crystal; space group; method; remark; bulk modulus [GPa]
Ga2AlAsS3; Cm; GGA-PBEsol; -; 41
Cd4Si3GeP4As4; P1; SevenNet-l3i5 (machine-learned potential); -; 62
Au4 La1 Mg2 Zn1; R3̄m, rhombohedral; PET-OMAD-S (machine-learned potential); -; 81
Cu5 Pt6 W1; Cmmm, orthorhombic; EAM (force field); doubtful: it relaxed to a cell whose proportions differ from the given one's by over 8%; 200
chalcopyrite cadmium tin diphosphide; I4̄2d, tetragonal; optB88-vdW; -; 56
Ba1 In1 Pd1; C2/m, monoclinic; PET-OMat-S (machine-learned potential); -; 28
Al4 Ca2 Pd1 Pt5; Cmmm, orthorhombic; SevenNet-0 (machine-learned potential); -; 132
Hf10Ga6N; P-31m; GGA-PBEsol; -; 137